DFT results

Crystal, Space group, System, Method, Remark, Result
NiAl intermetallic, Pm-3m, "free-standing (110) nanofilm (thickness 0.61 nm), 3 atomic layers, with 8.6 Cl atoms/nm² adsorbed in an ordered layer on the top face", PBEsol on rescaled r2SCAN geometries, -, density of states at the Fermi level (per atom of the conductor) 0.426 states/(eV atom)
MoSi2, I4/mmm, "free-standing 1.19 nm thick (101) film, 12 atomic layers, both faces Si-terminated and cut 0.99 Å above the next Mo layer", PBEsol on rescaled r2SCAN geometries, -, density of states at the Fermi level 0.448 states/(eV atom)
Ru65C35 with an amorphous structure, -, melt-quenched, r2SCAN on PBEsol geometries, some light atoms bonded to each other; not fully relaxed; a learned potential made the glass, density of states at the Fermi level 0.72 states/(eV atom)
ruthenium silicide Ru2Si, Pnma, "free-standing (010) nanofilm (thickness 0.4 nm), 2 atomic layers", RPBE on rescaled r2SCAN geometries, -, density of states at the Fermi level 0.712 states/(eV atom)
RhAl intermetallic, Pm-3m, "free-standing (111) nanofilm (thickness 1.12 nm), 13 atomic layers, both faces Al-terminated", RPBE on rescaled r2SCAN geometries, -, density of states at the Fermi level 0.500 states/(eV atom)
Ta2N, P-3m1, "randomly placed Ta vacancies, 12.1 per 100 lattice sites, or 18% of the Ta sites", PBEsol, -, density of states at the Fermi level 0.43 states/(eV atom)
Cu, Fm-3m, "free-standing 0.76 nm thick (110) film, 6 atomic layers, with 5.5 N atoms/nm² adsorbed in an ordered layer on the top face", RPBE on rescaled r2SCAN geometries, -, density of states at the Fermi level (per atom of the conductor) 0.241 states/(eV atom)
hafnium nitride HfN, Fm-3m, "vacancies created by randomly removing N atoms, 2.9 per 100 lattice sites, or 6% of the N sites", LDA on PBEsol geometries, -, density of states at the Fermi level 0.32 states/(eV atom)
W2N, I41/amd, "randomly placed H atoms on N sites, 3.1 per 100 lattice sites, or 9% of the N sites", r2SCAN on PBEsol geometries, -, density of states at the Fermi level 0.48 states/(eV atom)
RhSi, P213, "free-standing 0.81 nm thick (111) film, 12 atomic layers, unlike faces with the top one Rh-terminated and cut 0.81 Å above the next Si layer", PBEsol on rescaled r2SCAN geometries, -, density of states at the Fermi level 0.681 states/(eV atom)
CoAl, Pm-3m, "free-standing 0.41 nm thick (111) film, 5 atomic layers, both faces Al-terminated", r2SCAN on rescaled PBEsol geometries, -, density of states at the Fermi level 1.67 states/(eV atom)
tantalum arsenide TaAs, I41md, "unsupported Ø 1.28 nm nanowire with [110] axial orientation, made, 36 atoms per repeat, as Ta18As18", PBEsol on rescaled r2SCAN geometries, partly reconstructed from the ideal cut, density of states at the Fermi level 0.587 states/(eV atom)
molybdenum silicide Mo3Si, Pm-3n, "molybdenum atoms randomly occupying silicon lattice sites, 3.1 per 100 lattice sites, or 12% of the Si sites", r2SCAN on PBEsol geometries, -, density of states at the Fermi level 0.50 states/(eV atom)
TiC, Fm-3m, "randomly placed H atoms on C sites, 5.8 per 100 lattice sites, or 12% of the C sites", LDA on PBEsol geometries, -, density of states at the Fermi level 0.25 states/(eV atom)
RuAl intermetallic, Pm-3m, "site-exchange disorder, long-range order parameter 0.00, where 1 is ordered and 0 random", LDA on PBEsol geometries, "run without spin, though such a defect may be magnetic; a cell changed shape, which a film might not allow", density of states at the Fermi level 0.67 states/(eV atom); energy above the perfect crystal 0.333 eV/atom
molybdenum phosphide MoP, P-6m2, "free-standing (11-20) nanofilm (thickness 0.65 nm), 4 atomic layers", RPBE on rescaled r2SCAN geometries, -, density of states at the Fermi level 0.750 states/(eV atom)
Pd2Si, P-62m, "randomly placed Si vacancies, 12.2 per 100 lattice sites, or 37% of the Si sites", PBEsol, "the lattice partly rebuilt itself on relaxing; a cell changed shape, which a film might not allow", density of states at the Fermi level 0.42 states/(eV atom)
W, Im-3m, "phosphorus atoms randomly occupying tungsten lattice sites, 6.0 per 100 lattice sites", PBEsol, -, density of states at the Fermi level 0.47 states/(eV atom)
Co, P63/mmc, "silicon atoms randomly occupying cobalt lattice sites, 12.0 per 100 lattice sites, begun with parallel moments", PBEsol, -, density of states at the Fermi level 0.94 states/(eV atom)
ruthenium silicide RuSi, Pm-3m, "free-standing (111) nanofilm (thickness 0.42 nm), 5 atomic layers, both faces Si-terminated", r²SCAN, -, density of states at the Fermi level 0.466 states/(eV atom)
titanium nitride TiN, Fm-3m, "free-standing (100) nanofilm (thickness 0.42 nm), 2 atomic layers", RPBE on rescaled r2SCAN geometries, -, density of states at the Fermi level 0.617 states/(eV atom)
ScSi, Cmcm, "randomly placed Si vacancies, 6.2 per 100 lattice sites, or 12% of the Si sites", PBEsol, "run without spin, though such a defect may be magnetic", density of states at the Fermi level 0.65 states/(eV atom)
iridium silicide IrSi, Pnma, "free-standing (100) nanofilm (thickness 1.11 nm), 12 atomic layers, both faces Si-terminated and cut 1.00 Å above the next Ir layer", PBEsol on rescaled r2SCAN geometries, -, density of states at the Fermi level 0.552 states/(eV atom)
ScAl with an amorphous structure, -, melt-quenched, PBEsol, not fully relaxed; a learned potential made the glass, density of states at the Fermi level 0.90 states/(eV atom); energy above the Pm-3m crystal 0.182 eV/atom